Simulation summary

crystal & symmetry & method & result \\
\hline
Sc-Hf-In compound Sc$_3$HfIn & P2$_1$/m, monoclinic & DFT-r2SCAN & 3d-projected electron count per Sc site in the occupied bands 1.8; centre of gravity of the occupied Sc 3d states with respect to the Fermi energy -1.10 eV; 5d-projected electron count per Hf site in the occupied bands 3.1; centre of gravity of the occupied Hf 5d states with respect to the Fermi energy -1.20 eV; 5s-projected electron count per In site in the occupied bands 1.2; centre of gravity of the occupied In 5s states with respect to the Fermi energy -5.97 eV \\
vanadium iridium boride (V$_2$IrB$_2$) & Pnnm, orthorhombic & DFT-r2SCAN & interband ε$_2$ averaged over 800–2500 nm 57 \\